Computed values

Compound & Space group & System & Theory & Result \\
\hline
AcZnAsO & P4/nmm & (101) surface, 7.6 Å film & hybrid DFT (HSE06) & mean distance to the nearest neighbour 2.417 Å; distance between the film's outermost nuclei 6.432 Å; shortest distance between two atoms 2.302 Å \\
IrZn8 (100) surface & I4/mmm & t_film = 12.2 Å & DFT (r2SCAN) & mean distance to the nearest neighbour 2.627 Å; distance between the film's outermost nuclei 10.87 Å; shortest distance between two atoms 2.576 Å \\
WPt12 (001) surface & Im-3 & t_film = 7.4 Å & DFT (r2SCAN) & mean distance to the nearest neighbour 2.606 Å; distance between the film's outermost nuclei 6.062 Å; shortest distance between two atoms 2.572 Å \\
La3Al4Ge2 (010) surface & C2/m & t_film = 8.6 Å & DFT-PBEsol & mean distance to the nearest neighbour 2.728 Å; distance between the film's outermost nuclei 6.805 Å; shortest distance between two atoms 2.454 Å \\
TaRuCo (10-10) surface & P63/mmc & t_film = 14.6 Å & DFT-PBEsol & mean distance to the nearest neighbour 2.447 Å; distance between the film's outermost nuclei 13.22 Å; shortest distance between two atoms 2.256 Å \\
Sr4Bi2O (100) surface & I4mm & t_film = 12.4 Å & DFT (r2SCAN) & mean distance to the nearest neighbour 2.825 Å; distance between the film's outermost nuclei 10.66 Å; shortest distance between two atoms 2.454 Å \\
FeCo5 (10-10) surface & P-62m & t_film = 11.1 Å & DFT-PBEsol & mean distance to the nearest neighbour 2.388 Å; distance between the film's outermost nuclei 9.669 Å; shortest distance between two atoms 2.341 Å \\
SrCoGe2 (11-20) surface & R-3m & t_film = 4.0 Å & DFT-PBEsol & mean distance to the nearest neighbour 2.550 Å; distance between the film's outermost nuclei 2.201 Å; shortest distance between two atoms 2.310 Å \\
Ti2V4W3 (11-20) surface & P-3m1 & t_film = 8.7 Å & DFT (r2SCAN) & mean distance to the nearest neighbour 2.558 Å; distance between the film's outermost nuclei 6.611 Å; shortest distance between two atoms 2.491 Å \\
NiAs-type NbS (10-10) surface & - & t_film = 14.1 Å & DFT (r2SCAN) & mean distance to the nearest neighbour 2.465 Å; distance between the film's outermost nuclei 13.40 Å; shortest distance between two atoms 2.347 Å \\
WMoC (10-10) surface & P-3m1 & t_film = 10.5 Å & DFT (r2SCAN) & mean distance to the nearest neighbour 2.081 Å; distance between the film's outermost nuclei 9.126 Å; shortest distance between two atoms 2.020 Å \\
SrCuIn3 & I4mm & (100) surface, 6.7 Å film & DFT (r2SCAN) & mean distance to the nearest neighbour 2.797 Å; distance between the film's outermost nuclei 4.963 Å; shortest distance between two atoms 2.597 Å \\
TiTaSb (100) surface & I4/mmm & t_film = 8.0 Å & DFT (r2SCAN) & mean distance to the nearest neighbour 2.779 Å; distance between the film's outermost nuclei 6.647 Å; shortest distance between two atoms 2.710 Å \\
MnAl5 (10-10) surface & P-62m & t_film = 16.2 Å & DFT (r2SCAN) & mean distance to the nearest neighbour 2.574 Å; distance between the film's outermost nuclei 14.71 Å; shortest distance between two atoms 2.530 Å \\
GaS (010) surface & Pnnm & t_film = 9.3 Å & DFT (r2SCAN) & mean distance to the nearest neighbour 2.332 Å; distance between the film's outermost nuclei 6.719 Å; shortest distance between two atoms 2.318 Å \\
Ti3In & - & (001)-cut slab, ~10 Å slab cut parallel to {10-10} of the hexagonal parent structure, with Tl occupying the outermost In sites & DFT-PBEsol & mean distance to the nearest neighbour 2.795 Å; height between the outermost atoms 8.923 Å; distance from a replaced site to the nearest atom of the rest of the film 2.830 Å \\